Computed values

PbSi4O9 (C2, no. 5)
functional: optB88-vdW
remark: doubtful: it includes the strain energy of another functional's geometry
ΔHf: -2.73 eV atom⁻¹

Cu2InGaO4 (P-6m2)
functional: DFT (LDA)
ΔHf: -1.47 eV atom⁻¹